Computed values

tetragonal InFeCu$_2$Se$_4$ (I$\bar{4}$2m) by r2SCAN (remark: without LO-TO splitting) => highest zone-center phonon frequency 257 cm-1
orthorhombic Ga$_2$BaTe$_4$ (Cccm) by r²SCAN+rVV10 => vibrational free energy (50 K) 19 meV/atom, vibrational free energy (100 K) 12 meV/atom, vibrational free energy (200 K) -17 meV/atom, vibrational free energy (298 K) -58 meV/atom, vibrational free energy (600 K) -228 meV/atom, vibrational free energy (1000 K) -512 meV/atom
hexagonal Ba$_3$Ti$_3$O$_{12}$B$_2$ (P$\bar{6}$2m), hole carriers by HSE06+SOC (remark: The holes are so heavy that they may hop rather than move in bands, which the calculation assumes) => Seebeck coefficient at 300 K (doping 1e+18 per cm³) 751 μV/K, Seebeck coefficient at 300 K (doping 1e+19 per cm³) 553 μV/K, Seebeck coefficient at 300 K (doping 1e+20 per cm³) 356 μV/K, Seebeck coefficient at 300 K (doping 1e+21 per cm³) 166 μV/K
orthorhombic MgSrBaP$_2$ (Cmc2$_1$), conduction-band electrons by HSE06+SOC => Seebeck coefficient at 900 K (doping 1e+18 per cm³) -626 μV/K, Seebeck coefficient at 900 K (doping 1e+19 per cm³) -429 μV/K, Seebeck coefficient at 900 K (doping 1e+20 per cm³) -247 μV/K, Seebeck coefficient at 900 K (doping 1e+21 per cm³) -112 μV/K
NaTbS2 (R-3m), at 300 K by r2SCAN => frequency below which heat is carried in 100 nm grains (50%) 78 cm-1, frequency below which heat is carried in 100 nm grains (90%) 153 cm-1
monoclinic InSrF$_5$ (C2/c) by r2SCAN => rms displacement along one axis at 298 K (Sr) 0.097 Å, rms displacement along one axis at 298 K (In) 0.090 Å, rms displacement along one axis at 298 K (F) 0.170 Å
Nb4CoP (P4/mcc) by r2SCAN => mean on site force constant (Nb) 168 N/m, mean on site force constant (Co) 179 N/m, mean on site force constant (P) 173 N/m
perovskite zinc metagermanate (Pnma), conduction-band electrons by r²SCAN+SOC => Seebeck coefficient at 600 K (doping 1e+18 per cm³) -409 μV/K, Seebeck coefficient at 600 K (doping 1e+19 per cm³) -218 μV/K, Seebeck coefficient at 600 K (doping 1e+20 per cm³) -73 μV/K
tetragonal Cu$_2$AgPS$_4$ (I$\bar{4}$2m) by r²SCAN+SOC => undoped conductivity over relaxation time (a, 900 K) 0.00051 ×10¹⁸ per Ω m s, undoped conductivity over relaxation time (c, 900 K) 0.00034 ×10¹⁸ per Ω m s
MgAl2Se4 (I-4) by r²SCAN+rVV10 and r²SCAN (remark: signs depend on the cell's orientation) => piezoelectric stress coefficient (e14) 0.17 C/m², piezoelectric stress coefficient (e15) -0.03 C/m², piezoelectric stress coefficient (e31) -0.04 C/m², piezoelectric stress coefficient (e36) 0.22 C/m²
orthorhombic Hg$_2$AgBS$_4$ (Pmn2$_1$) by r2SCAN => calculated band gap 0.99 eV
ordered inverse spinel magnesium gallate (P4$_1$22), temperature: 600 K by r2SCAN => median free path (heat carriers) 98 nm, median speed (heat carriers) 4.5 km/s, median lifetime (heat carriers) 17 ps